Computed values

Compound; Space group; Case; Functional; Result
Cd2Au5Ag; I4/mmm, #139; keeping the AgAu5In2 lattice; r²SCAN; density of states within about 0.2 eV of the Fermi level 0.288 states/eV per atom
ZrTaRu2; P4/mmm; -; GGA-PBEsol; "density of states within about 0.2 eV of the Fermi level 0.823 states/eV per atom; mean Fermi velocity 3.401 10⁵ m/s"